Calculated properties

compound & space group & case & method & remark & result \\
\hline
Mg6W3O14N & Cm & close pair & HSE06 & - & lattice constant a 10.13 Å; lattice constant b 11.37 Å; lattice constant c 10.05 Å; shortest distance between the two N atoms 1.427 Å \\
SnCu7 & #225 & neutral Cu-on-Sn antisite defect, 32-atom host supercell & PBEsol & - & density of states within about 0.4 eV of the Fermi level 0.297 states/eV per atom \\
ordered Cd0.5Zn0.5Se & #31 & - & PBEsol & - & mean electron effective mass 0.07 m_e \\
CsCl-type PdCa & - & (110) face, film thickness 12.3 Å & r2SCAN & doubtful & density of states within about 0.2 eV of the Fermi level 0.340 states/eV per atom \\
Ti2HfGeO8 & #6 & neutral H in an interstitial position, 24-atom supercell, referenced to the pure elements & HSE06 & doubtful: it includes the strain energy of another functional's geometry & formation energy 1.30 eV \\
Pt2NiCo21 & #71 & - & SevenNet-l3i5 (machine-learned potential) & - & volume 11.3 Å³/atom \\
Ti5CsSe8 & #12 & Br-on-Se substitution (site 3 of 4), 1/16 substitution & PBEsol & - & density of states within about 0.4 eV of the Fermi level 0.696 states/eV per atom \\
Ni3GeS2Se2 & #5 & Au-on-Ni substitution (site 2 of 2), 1/12 substitution & r2SCAN & - & density of states within about 0.4 eV of the Fermi level 0.755 states/eV per atom \\